r2SCAN+U run on BaMn2(P2O7)2 in No. 2 finished: maximum local spin magnetic moment μ_spin within a sphere = 3.38 μ_B
r2SCAN run on magnesium zinc titanium oxide MgZnTi2O6 in No. 15 finished: cell volume per atom = 11.5 Å³/atom
r2SCAN run on gadolinium zinc arsenide GdZn3As3 in No. 194 finished: average Bader volume of Gd = 17.7 Å3, average Bader volume of Zn = 15.7 Å3, average Bader volume of As = 28.6 Å3
r2SCAN+rVV10 shifted to the HSE06 gap run on lanthanum chloride La2Cl5 in No. 11 finished: long-wavelength refractive index = 2.15, clamped-ion dielectric permittivity ε(∞) = 4.63, RI at 589 nm = 1.81, birefringence Δn at long wavelengths = 0.295, Δn at 589 nm = 0.385, direct-transition absorption onset at α = 1 × 10⁴ cm⁻¹ = 1.38 eV
r2SCAN+rVV10 run on barium magnesium antimonide BaMg2Sb2 in No. 164 finished: splitting of the top two valence bands = 0.00 eV
r2SCAN run on CaSbO2At in No. 63 finished: electron effective mass m* = 0.61 m_0
r2SCAN run on hafnium iron germanide HfFe6Ge6 in No. 191 finished: hafnium 5d density of states at the Fermi energy per eV per hafnium atom = 0.59, iron 3d density of states at the Fermi energy per eV per iron atom = 0.26, germanium 4s density of states at the Fermi energy per eV per germanium atom = 0.014, germanium 4p density of states at the Fermi energy per eV per germanium atom = 0.095
r2SCAN run on Zr-Ta-Ru compound ZrTaRu in No. 63 finished: cell volume per atom = 17.6 Å³/atom